When Ba2ZnV2O8 in P21/c, #14 is calculated with r2SCAN shifted to the HSE06 gap, the photon energy hν at the 1 per micron onset of direct absorption is 5.19 eV, the calculated absorption threshold measured from the band-gap energy is 0.04 eV, the photon energy hν at the 10 per micron onset of direct absorption is 5.40 eV, the coefficient of direct absorption for 589 nm light is 0.00 per μm and the photovoltaic efficiency limit of a 0.5 μm film from direct optical transitions is 0.0 %.
We ran r2SCAN shifted to the HSE06 gap on Sr3SbBO3 in P63/mmc, #194 and found that its photon energy hν at the 1 per micron onset of direct absorption is 3.02 eV, its calculated absorption threshold measured from the band-gap energy is 0.10 eV, its photon energy hν at the 10 per micron onset of direct absorption is 3.19 eV, its coefficient of direct absorption for 589 nm light is 0.00 per μm and its photovoltaic efficiency limit of a 0.5 μm film from direct optical transitions is 4.1 %.
When CsRb2At3 in P-3m1, #164 is calculated with r2SCAN+rVV10 shifted to the HSE06 gap, the photon energy hν at the 1 per micron onset of direct absorption is 4.02 eV, the calculated absorption threshold measured from the band-gap energy is 0.02 eV, the photon energy hν at the 10 per micron onset of direct absorption is 4.86 eV, the coefficient of direct absorption for 589 nm light is 0.00 per μm and the photovoltaic efficiency limit of a 0.5 μm film from direct optical transitions is 0.0 %.
When PbCu3V2O8Cl2 in Ibam, #72 is calculated with r2SCAN shifted to the HSE06 gap, the photon energy hν at the 1 per micron onset of direct absorption is 2.99 eV, the calculated absorption threshold measured from the band-gap energy is 0.22 eV, the photon energy hν at the 10 per micron onset of direct absorption is 3.42 eV, the coefficient of direct absorption for 589 nm light is 0.00 per μm and the photovoltaic efficiency limit of a 0.5 μm film from direct optical transitions is 4.5 %.
When RbGa3Cl8 in C2/m, #12 is calculated with r2SCAN+rVV10 shifted to the HSE06 gap, the photon energy hν at the 1 per micron onset of direct absorption is 5.19 eV, the calculated absorption threshold measured from the band-gap energy is 0.11 eV, the photon energy hν at the 10 per micron onset of direct absorption is 5.23 eV, the coefficient of direct absorption for 589 nm light is 0.00 per μm and the photovoltaic efficiency limit of a 0.5 μm film from direct optical transitions is 0.0 %.
When MgPaUO6 in P-31c, #163 is calculated with r2SCAN shifted to the HSE06 gap, the photon energy hν at the 1 per micron onset of direct absorption is 3.79 eV, the calculated absorption threshold measured from the band-gap energy is 0.06 eV, the photon energy hν at the 10 per micron onset of direct absorption is 5.91 eV, the coefficient of direct absorption for 589 nm light is 0.00 per μm and the photovoltaic efficiency limit of a 0.5 μm film from direct optical transitions is 0.3 %.
We ran r2SCAN+rVV10 shifted to the HSE06 gap on C14H18I2N2P2 in P21, #4 and found that its photon energy hν at the 1 per micron onset of direct absorption is 2.80 eV, its calculated absorption threshold measured from the band-gap energy is 0.06 eV, its photon energy hν at the 10 per micron onset of direct absorption is 2.81 eV, its coefficient of direct absorption for 589 nm light is 0.00 per μm and its photovoltaic efficiency limit of a 0.5 μm film from direct optical transitions is 6.9 %.
We ran r2SCAN shifted to the HSE06 gap on Mg3ReH7 in P63/mmc, #194 and found that its photon energy hν at the 1 per micron onset of direct absorption is 3.79 eV, its calculated absorption threshold measured from the band-gap energy is 0.13 eV, its photon energy hν at the 10 per micron onset of direct absorption is 3.96 eV, its coefficient of direct absorption for 589 nm light is 0.00 per μm and its photovoltaic efficiency limit of a 0.5 μm film from direct optical transitions is 0.3 %.